DFT results

calcium nitride (Ca3N2) [P-3m1, no. 164] | SOGGA | calculated minimum direct band gap 2.048 eV; vs observed: Ca3N2 (α, anti-bixbyite, Ia-3): band gap = 1.55 eV
TiNb6Ge [Amm2, no. 38] | PBEsol | ΔHf -0.12 eV atom⁻¹
IrCo2NiGa4 [R-3m] | MACE-MPA-0 (machine-learned potential) | lowest zone-center optical phonon frequency (negative if imaginary) 74.51 cm⁻¹
BaNbP2 [R-3m, no. 166] | WC (remark: doubtful: it includes the strain energy of another functional's geometry) | ΔHf -0.83 eV atom⁻¹